m-zirconium(IV) oxide, Y(Zr)-Mg(Zr) associate, charge state -1 by DFT (r2SCAN) (remark: such values missed their lab check, which had only other elements) => initial-state Zr 3d binding-energy shift from the perfect crystal (one atom 4.4 Å from the defect's centre) -0.25 eV, initial-state Zr 3d binding-energy shift from the perfect crystal (one atom 4.7 Å from the defect's centre) -0.18 eV